Simulation summary

elementary step CH₃C(N)NC* + * → CH₃CN* + CN* on Ir(111)
functional: rev-vdW-DF2
remark: this method missed its lab check
activation energy (Ea) relative to the adsorbed reactant state: 0.96 eV

gas-phase reaction TiCl3(acac) → TiCl2(acac) + Cl, acac: acetylacetonato
functional: ωB97M-V//PBE0-D3(BJ)
bond dissociation enthalpy, ΔH_298: 278.7 kJ/mol
reaction free energy at 298 K and 1 bar: 239 kJ/mol
reaction free energy at 500 K and 1 bar: 211 kJ/mol
reaction free energy at 700 K and 1 bar: 184 kJ/mol